Calculated properties

compound  symmetry  functional  net moment without the 4f moments of Pr and Sm [μB per formula unit]
monoclinic Ce2 N4 Pr1 Sm1  P2/m  r2SCAN meta-GGA  0.00